DFT results

[r2SCAN meta-GGA] SiO2 in I-43m: mass density = 1.77 g/cm³, signed distance to the hull of all other phases (positive above) = 16 meV per atom, E_coh = 6.46 eV per atom; vs experiment: SiO2 (amorphous, fused quartz): density = 2200 kg/m³ (298 K); SiO2 (α): cohesive energy = 1851 kJ/mol (0 K, from formation enthalpies)
[r²SCAN+rVV10] Sc4Ge4NO2F27 in Pm: mass density = 2.98 g/cm³, signed distance to the hull of all other phases (positive above) = 108 meV per atom, E_coh = 4.85 eV per atom
[r²SCAN+rVV10] TiSnWO7 in P-1: mass density = 6.73 g/cm³, signed distance to the hull of all other phases (positive above) = 14 meV per atom, E_coh = 6.19 eV per atom
[r2SCAN meta-GGA] Ti3C in Immm: mass density = 4.42 g/cm³, signed distance to the hull of all other phases (positive above) = 80 meV per atom, E_coh = 5.90 eV per atom, total DOS at the Fermi energy = 0.90 per eV per atom
[r²SCAN+U] Fe2VO4 in P21/m: mass density = 4.89 g/cm³
[r2SCAN meta-GGA] La2RuZn4 in P4/nmm: mass density = 7.63 g/cm³, signed distance to the hull of all other phases (positive above) = -10 meV per atom, E_coh = 3.25 eV per atom, total DOS at the Fermi energy = 0.25 per eV per atom
[r²SCAN+rVV10] NiHfS3 in C2/m: mass density = 5.51 g/cm³, signed distance to the hull of all other phases (positive above) = 135 meV per atom, E_coh = 5.32 eV per atom, total DOS at the Fermi energy = 0.33 per eV per atom
[r2SCAN meta-GGA] HfInGa2 in Cmcm: mass density = 9.19 g/cm³, signed distance to the hull of all other phases (positive above) = 17 meV per atom, E_coh = 3.97 eV per atom, total DOS at the Fermi energy = 0.32 per eV per atom
[r2SCAN meta-GGA] DyNiSb2 in P4/nmm: mass density = 8.73 g/cm³, signed distance to the hull of all other phases (positive above) = 66 meV per atom, total DOS at the Fermi energy = 0.55 per eV per atom
[r2SCAN meta-GGA] InRhTiO5 in P-1: mass density = 6.23 g/cm³, signed distance to the hull of all other phases (positive above) = 48 meV per atom, E_coh = 5.40 eV per atom
[r2SCAN meta-GGA] Mn2PN3 in Cmc21: mass density = 4.61 g/cm³, signed distance to the hull of all other phases (positive above) = -148 meV per atom, E_coh = 4.71 eV per atom
[r2SCAN meta-GGA] Hf2V5Ni3 in R-3m: mass density = 9.27 g/cm³, signed distance to the hull of all other phases (positive above) = 112 meV per atom, E_coh = 5.16 eV per atom, total DOS at the Fermi energy = 0.70 per eV per atom
[r2SCAN meta-GGA] Sr2LaTaO6 in P21: mass density = 6.56 g/cm³, signed distance to the hull of all other phases (positive above) = -3 meV per atom, E_coh = 6.63 eV per atom
[r2SCAN meta-GGA] AlPO4 in P42/mnm: mass density = 1.87 g/cm³, signed distance to the hull of all other phases (positive above) = 23 meV per atom, E_coh = 5.89 eV per atom; vs experiment: AlPO4 (berlinite, P3121): density = 2.58 g/cm³
[r²SCAN+rVV10] GeSeS in P-4: mass density = 4.06 g/cm³, signed distance to the hull of all other phases (positive above) = 1 meV per atom, E_coh = 3.63 eV per atom; vs experiment: GeSeS (β): density = 3.6 g/cm³ (after shock compression)
[r2SCAN meta-GGA] BiNbO4 in Cc: mass density = 5.10 g/cm³, signed distance to the hull of all other phases (positive above) = 119 meV per atom, E_coh = 5.53 eV per atom; vs experiment: BiNbO4 (phase not stated): density = 7.297 g/cm³ (from XRD lattice parameters)
[r2SCAN meta-GGA] Fe3CoB3 in Pmc21: mass density = 7.22 g/cm³, signed distance to the hull of all other phases (positive above) = 22 meV per atom, E_coh = 5.57 eV per atom, total DOS at the Fermi energy = 0.39 per eV per atom
[r²SCAN+U] Cr2SiO4 in Fddd: mass density = 4.23 g/cm³, signed distance to the hull of all other phases (positive above) = 90 meV per atom
[r2SCAN meta-GGA] RhPdAs in P4/nmm: mass density = 10.12 g/cm³, signed distance to the hull of all other phases (positive above) = -32 meV per atom, E_coh = 4.63 eV per atom, total DOS at the Fermi energy = 0.14 per eV per atom
[r2SCAN meta-GGA] Ba2SmMgN3 in C2/m: mass density = 6.24 g/cm³, signed distance to the hull of all other phases (positive above) = 178 meV per atom
[r²SCAN+rVV10] ScTi4P5 in P63/mmc: mass density = 4.04 g/cm³, signed distance to the hull of all other phases (positive above) = 47 meV per atom, E_coh = 5.52 eV per atom, total DOS at the Fermi energy = 0.44 per eV per atom
[r2SCAN meta-GGA] Ti2Nb7MoTe12S4 in P-6m2: mass density = 6.40 g/cm³, signed distance to the hull of all other phases (positive above) = 55 meV per atom, E_coh = 4.56 eV per atom, total DOS at the Fermi energy = 0.22 per eV per atom
[r2SCAN meta-GGA] Cu2NbO3 in Pca21: mass density = 6.42 g/cm³, signed distance to the hull of all other phases (positive above) = 35 meV per atom, total DOS at the Fermi energy = 0.16 per eV per atom
[r²SCAN+rVV10] Ag2MgSiTe4 in I-4: mass density = 5.26 g/cm³, signed distance to the hull of all other phases (positive above) = 18 meV per atom, E_coh = 3.18 eV per atom
[r2SCAN meta-GGA] Mg3SnO5 in Cmcm: mass density = 4.97 g/cm³, E_coh = 5.01 eV per atom
[r²SCAN+U] Zn5FeScO8 in R3m: mass density = 5.26 g/cm³, signed distance to the hull of all other phases (positive above) = 16 meV per atom
[r2SCAN meta-GGA] ZrPdB in Cmmm: mass density = 7.62 g/cm³, signed distance to the hull of all other phases (positive above) = 247 meV per atom, E_coh = 6.01 eV per atom, total DOS at the Fermi energy = 0.26 per eV per atom
[r2SCAN meta-GGA] TiTa3N6 in Ia-3: mass density = 9.84 g/cm³, signed distance to the hull of all other phases (positive above) = 73 meV per atom, E_coh = 7.06 eV per atom, total DOS at the Fermi energy = 0.27 per eV per atom
[r2SCAN meta-GGA] Ba2AgAu6 in Pm: mass density = 11.46 g/cm³, signed distance to the hull of all other phases (positive above) = 25 meV per atom, E_coh = 3.61 eV per atom, total DOS at the Fermi energy = 0.31 per eV per atom
[r2SCAN meta-GGA] RbNdTa2O6 in Cm: mass density = 7.70 g/cm³, signed distance to the hull of all other phases (positive above) = 125 meV per atom, total DOS at the Fermi energy = 0.13 per eV per atom
[r2SCAN meta-GGA] Ni2VTe2 in P4mm: mass density = 7.46 g/cm³, signed distance to the hull of all other phases (positive above) = 147 meV per atom, E_coh = 3.90 eV per atom, total DOS at the Fermi energy = 0.45 per eV per atom
[r2SCAN meta-GGA] Zr2TiO6 in P-1: mass density = 5.33 g/cm³, signed distance to the hull of all other phases (positive above) = 14 meV per atom, E_coh = 7.27 eV per atom